| Crystal | Symmetry | Theory | Lowest optical phonon frequency [cm-1] | Frequency of the highest optical mode at the Γ point (LO–TO splitting included) [cm-1] | Summed width of the hyperbolic frequency windows [cm-1] | Wavenumber of the lowest infrared-active vibration [cm-1] |
|---|---|---|---|---|---|---|
| orthorhombic Mg2Os(CN)6 | Immm | r2SCAN+rVV10 | 34 | 2238 | 293 | 173 |